Computed values

With r²SCAN-L, we obtain for Ti3Mo3Ge2Si [P-62m] an average DOS within approximately ±0.4 eV of the Fermi level of 0.778 states/eV per atom.
Calculations on TaVMn [Imma] with PBEsol yield a calculated band gap of 0.00 eV.
Calculations on GaAl4P5 [I-4] with r2SCAN yield a unit cell dimension a of 8.647 Å, a c-axis lattice parameter of 5.468 Å, a calculated density of 2.701 g/cm³, a mean nearest-neighbour distance of 2.367 Å, a minimum first-shell distance around Ga of 2.369 Å and a distance from Ga to its farthest first-shell neighbor of 2.369 Å.
Calculations on GaAlAsSb [R3m] with r2SCAN yield an E_f of -0.36 eV per atom.